At the scalar-relativistic r2SCAN level, an isolated pair of neutral Cs and Au atoms (lowest electronic state found, spin-unrestricted) shows a S² expectation value at an internuclear distance of 1.5 Å of 0.00, a S² expectation value at an internuclear distance of 1.6 Å of 0.00, a S² expectation value at an internuclear distance of 1.8 Å of 0.00, a S² expectation value at an internuclear distance of 2 Å of 0.00, a S² expectation value at an internuclear distance of 2.2 Å of 0.00 and a S² expectation value at an internuclear distance of 2.4 Å of 0.00.

According to scalar-relativistic r2SCAN, the Ar–Xe pair (neutral atoms, isolated) (lowest electronic state found, spin-unrestricted) has a S² expectation value at an internuclear distance of 0.6 Å of 2.01, a S² expectation value at an internuclear distance of 0.7 Å of 2.01, a S² expectation value at an internuclear distance of 0.8 Å of 2.01, a S² expectation value at an internuclear distance of 0.9 Å of 2.00, a S² expectation value at an internuclear distance of 1 Å of 2.00 and a S² expectation value at an internuclear distance of 1.1 Å of 2.01.

At the scalar-relativistic r2SCAN level, the Ir–Bi pair (neutral atoms, isolated) (lowest electronic state found, spin-unrestricted) shows a S² expectation value at an internuclear distance of 1.6 Å of 0.00, a S² expectation value at an internuclear distance of 1.8 Å of 0.00, a S² expectation value at an internuclear distance of 2 Å of 0.00, a S² expectation value at an internuclear distance of 2.2 Å of 0.00 and a S² expectation value at an internuclear distance of 2.4 Å of 2.14.

At the scalar-relativistic r2SCAN level, an isolated Mo⁰–Mo⁰ atom pair (lowest electronic state found, spin-unrestricted) shows a S² expectation value at an internuclear distance of 0.3 Å of 2.01, a S² expectation value at an internuclear distance of 0.35 Å of 0.00, a S² expectation value at an internuclear distance of 0.4 Å of 1.77, a S² expectation value at an internuclear distance of 0.45 Å of 2.00, a S² expectation value at an internuclear distance of 0.5 Å of 2.02 and a S² expectation value at an internuclear distance of 0.6 Å of 2.01.

According to scalar-relativistic r2SCAN, the Sc–Zn pair (neutral atoms, isolated) (lowest electronic state found, spin-unrestricted) has a S² expectation value at an internuclear distance of 0.2 Å of 3.76, a S² expectation value at an internuclear distance of 0.25 Å of 3.76, a S² expectation value at an internuclear distance of 0.3 Å of 3.76, a S² expectation value at an internuclear distance of 0.35 Å of 0.76, a S² expectation value at an internuclear distance of 0.4 Å of 0.76 and a S² expectation value at an internuclear distance of 0.45 Å of 3.77.

At the scalar-relativistic r2SCAN level, the Zn–Rh pair (neutral atoms, isolated) (lowest electronic state found, spin-unrestricted) shows a S² expectation value at an internuclear distance of 2.2 Å of 1.00.

At the scalar-relativistic r2SCAN level, the Si–Os pair (neutral atoms, isolated) (lowest electronic state found, spin-unrestricted) shows a S² expectation value at an internuclear distance of 0.25 Å of 0.00, a S² expectation value at an internuclear distance of 0.3 Å of 2.01, a S² expectation value at an internuclear distance of 0.35 Å of 2.01, a S² expectation value at an internuclear distance of 0.4 Å of 0.00, a S² expectation value at an internuclear distance of 0.45 Å of 0.00 and a S² expectation value at an internuclear distance of 0.5 Å of 0.00.

At the scalar-relativistic r2SCAN level, the C–Ir pair (neutral atoms, isolated) (lowest electronic state found, spin-unrestricted) shows a S² expectation value at an internuclear distance of 1.1 Å of 0.75, a S² expectation value at an internuclear distance of 1.2 Å of 0.75, a S² expectation value at an internuclear distance of 1.3 Å of 0.75 and a S² expectation value at an internuclear distance of 1.4 Å of 0.75.

At the scalar-relativistic r2SCAN level, the Cr–Au pair (neutral atoms, isolated) (lowest electronic state found, spin-unrestricted) shows a S² expectation value at an internuclear distance of 0.7 Å of 3.78, a S² expectation value at an internuclear distance of 0.8 Å of 3.78, a S² expectation value at an internuclear distance of 0.9 Å of 3.78, a S² expectation value at an internuclear distance of 1 Å of 3.78, a S² expectation value at an internuclear distance of 1.1 Å of 3.78 and a S² expectation value at an internuclear distance of 1.2 Å of 3.77.

According to scalar-relativistic r2SCAN, the Tc–Ta pair (neutral atoms, isolated) (lowest electronic state found, spin-unrestricted) has a S² expectation value at an internuclear distance of 0.35 Å of 0.00, a S² expectation value at an internuclear distance of 0.4 Å of 2.01, a S² expectation value at an internuclear distance of 0.45 Å of 2.01, a S² expectation value at an internuclear distance of 0.5 Å of 2.01, a S² expectation value at an internuclear distance of 0.6 Å of 2.00 and a S² expectation value at an internuclear distance of 0.7 Å of 2.00.

At the scalar-relativistic r2SCAN level, the As–Se pair (neutral atoms, isolated) (lowest electronic state found, spin-unrestricted) shows a S² expectation value at an internuclear distance of 1.2 Å of 0.76, a S² expectation value at an internuclear distance of 1.3 Å of 0.76, a S² expectation value at an internuclear distance of 1.4 Å of 0.76, a S² expectation value at an internuclear distance of 1.5 Å of 0.76, a S² expectation value at an internuclear distance of 1.6 Å of 0.76 and a S² expectation value at an internuclear distance of 1.8 Å of 0.76.

At the scalar-relativistic r2SCAN level, an isolated pair of neutral Li and S atoms (lowest electronic state found, spin-unrestricted) shows a S² expectation value at an internuclear distance of 0.25 Å of 0.75, a S² expectation value at an internuclear distance of 0.3 Å of 0.75, a S² expectation value at an internuclear distance of 0.35 Å of 0.75, a S² expectation value at an internuclear distance of 0.4 Å of 0.75, a S² expectation value at an internuclear distance of 0.45 Å of 0.76 and a S² expectation value at an internuclear distance of 0.5 Å of 0.76.